1. interstitial H atom near the interface of a Si2N2O layer on Si(001), 2.7 Å into the Si from interface 1, bonded to 1 N at charge +1, bonded to 1 Si at charge -1: DFT-HSE06 (remark: one site in one model; one charge is only metastable; its depth differs with its charge; this method missed its lab check) Fermi energy relative to the Si VBM at which charge states +1 and 0 are equally stable 1.32 eV, Ec − E(+1/0), Si -0.20 eV, (+1/0) charge transition level above the VBM of amorphous Si2N2O 2.82 eV, energy from the +1/0 transition level up to the amorphous Si2N2O CBM 2.19 eV